According to OFR2, Mo2WPt6Cu2Ni (Amm2) (remark: doubtful: it includes the strain energy of another functional's geometry) has a formation energy referenced to the Cmmm phases of Mo2WPt6Cu3 and Mo2WPt6Ni3 of 6.739 meV/atom.